DFT results

r2SCAN predicts that Sc3Si5 in P-62m has a B_0 of 102 GPa.

r2SCAN predicts that Rh4WZn3 in P4/mmm, #123 has an average interband dielectric loss factor ε″ over the 800–2500 nm band of 27.

r2SCAN+rVV10 predicts that YbBi2 in Cmcm has an orbital-resolved DOS at E_F for Yb 5d (eV⁻¹ per Yb atom) of 0.24, an orbital-resolved DOS at E_F for Yb 4f (eV⁻¹ per Yb atom) of 0.58, an orbital-resolved DOS at E_F for Bi 6s (eV⁻¹ per Bi atom) of 0.029 and an orbital-resolved DOS at E_F for Bi 6p (eV⁻¹ per Bi atom) of 0.34.

HSE06 predicts that LaVO2(IO3)4·H2O in P2_1, #4 has a theoretical E_g of 4.40 eV.